DFT results

berthierite (FeSb₂S₄) (space group Pnma, orthorhombic), at 4 GPa by LDA (remark: doubtful: the gap is so narrow that the bands may be crossed or inverted) → theoretical energy band gap 0.05 eV
NaSb (space group F-43m) by PBEsol+D3(BJ) → theoretical energy band gap 0.00 eV [measured: NaSb (P21/c): band gap = 0.82 eV]
In2NAs (space group R3m), +1% uniaxial strain along [0001] by PBEsol → theoretical energy band gap 0.00 eV
tetragonal NbSrO₃ (space group P4/mbm, tetragonal), +1.6% uniaxial strain along [001] by PBEsol → theoretical energy band gap 0.00 eV
Pb2BiNbO6 (space group I4/m) by HSE06@PBE → theoretical energy band gap 2.24 eV
monoclinic ScLuSi₂O₇ (space group C2, monoclinic) by AM05 → theoretical energy band gap 4.68 eV
B3 AlSb, +1.6% biaxial strain in the (001) plane, other dimensions held by PBEsol+D3(BJ)-ATM → theoretical energy band gap 1.03 eV [measured: unstrained AlSb (sphalerite, F-43m): band gap = 1.58 eV (300 K, indirect)]
orthorhombic Zn₂CdO₃ (space group Imm2, orthorhombic), +1.5% biaxial strain in the (100) plane, other dimensions held by PBE+D4 (remark: doubtful: the gap is so narrow that the bands may be crossed or inverted) → theoretical energy band gap 0.10 eV
monoclinic NiPdPtFe (space group P2/m, monoclinic), +1.5% uniaxial strain along [100] by r2SCAN+rVV10 → theoretical energy band gap 0.00 eV
InBCO, nanosheet by HSE06 → theoretical energy band gap 2.02 eV
tetragonal ordered Ge₀.₅Sn₀.₅O (space group P4mm, tetragonal) by LDA → theoretical energy band gap 0.73 eV
D023 Al₃Hf, +2.25% biaxial strain in the (100) plane, other dimensions held by vdW-DF-cx → theoretical energy band gap 0.00 eV [measured: unstrained Al3Hf (I4/mmm): band gap = 0 eV (metallic, no gap)]